First-principles data

r2SCAN-L run on Mg3Sc3CuGe2 (space group P31m) finished: D(E) averaged from about 0.4 eV below to about 0.4 eV above E_F = 0.461 states/eV per atom
HSE run on tetragonal Ta₃W₂ (space group I4/mmm, #139), Mo-for-W substitution, sublattice concentration 1/10 finished: D(E) averaged from about 0.4 eV below to about 0.4 eV above E_F = 0.768 states/eV per atom
HSE run on tetragonal La₃In₄Ge (space group I4/mcm, #140) (remark: doubtful: the cell's symmetry or starting geometry may have kept it from a lower structure) finished: D(E) averaged from about 0.4 eV below to about 0.4 eV above E_F = 0.507 states/eV per atom
HSE run on tetragonal Sr₂Ir₃CuGa₄ (space group P4̄m2, #115), neutral B in an interstitial position, supercell of 30 atoms finished: D(E) averaged from about 0.4 eV below to about 0.4 eV above E_F = 0.368 states/eV per atom
BEEF-vdW run on tetragonal HfMoSi₄ (space group P4/mmm, #123) finished: D(E) averaged from about 0.4 eV below to about 0.4 eV above E_F = 0.281 states/eV per atom
r2SCAN+SOC run on tetragonal Ca₂Ir₄Ga₃Al (space group P4̄m2, #115), neutral Ga vacancy (4-fold site), supercell of 30 atoms finished: D(E) averaged from about 0.4 eV below to about 0.4 eV above E_F = 0.466 states/eV per atom
mBEEF run on W2Si (space group P-31m) finished: D(E) averaged from about 0.4 eV below to about 0.4 eV above E_F = 0.431 states/eV per atom
HSE run on triclinic Zr₂Mo₂C₃ (space group P1̄, #2), Cl-for-C substitution (next to 3 Mo and 3 Zr), sublattice concentration 1/15 finished: D(E) averaged from about 0.4 eV below to about 0.4 eV above E_F = 0.334 states/eV per atom
r²SCAN run on hexagonal SrNb₆Sn₆ (space group P6/mmm, #191), neutral Sn vacancy (site 2 of 3), supercell of 26 atoms finished: D(E) averaged from about 0.4 eV below to about 0.4 eV above E_F = 0.635 states/eV per atom
HSE run on tetragonal V₄CrMn (space group P4/mmm, #123), neutral vanadium vacancy (next to 1 Cr, 4 Mn and 9 V), supercell of 24 atoms finished: D(E) averaged from about 0.4 eV below to about 0.4 eV above E_F = 0.742 states/eV per atom
r²SCAN run on VCrPt6 (space group P4/mmm) finished: D(E) averaged from about 0.4 eV below to about 0.4 eV above E_F = 0.939 states/eV per atom, spin polarization around the Fermi energy = 49.41 %, largest single-site spin moment (m_max) = 3.374 Bohr magnetons, orbital part of the moment on the most strongly magnetic element = 0.088 Bohr magnetons, mixing energy relative to VPt₃ and CrPt₃ in the Pm3̄m structure = -18.05 meV/atom
GGA-PBEsol run on tetragonal Ru₄Rh₅ (space group I4/mmm, #139), Ni-for-Rh substitution (next to 8 Rh and 4 Ru), sublattice concentration 1/15 finished: D(E) averaged from about 0.4 eV below to about 0.4 eV above E_F = 1.011 states/eV per atom